Simulation summary

With hybrid DFT (HSE06), we obtain for Cu on In's site with added H near the interface of amorphous Al2O3 on bixbyite In2O3(001) (3.7 Å into the bixbyite In2O3 from interface 1) (remark: one site in one model; this method missed its lab check) a +1/0 thermodynamic transition level with respect to the VBM of bixbyite In2O3 of 0.99 eV.